DFT results

Calculations on MoSeTe [Pm] with PBE+D3(BJ) yield an atomic volume of 22.1 Å³ per atom. Calculations on a (110) film of Ru2NbTi (about 9 Å thick, with cobalt in place of the outermost ruthenium) with DFT-PBEsol (remark: doubtful) yield a density of electronic states g(E) within roughly 0.2 eV on either side of the Fermi level of 0.896 states/eV per atom. With DFT-PBEsol, we obtain for titanium orthosilicate (TiSiO4) [C2] a unit-cell edge length a of 5.598 angstrom, a lattice constant b of 9.697 angstrom, a c of 9.092 angstrom, a density of 1.883 g cm⁻³, a ⟨dNN⟩ of 1.666 angstrom and a conventional unit cell angle β of 90.00 °. With MACE-MPA-0 (machine-learned potential), we obtain for Ir2TaZrSi2 [Pmn2_1] (remark: without LO-TO splitting) a highest optical phonon frequency at Γ of 379 1/cm.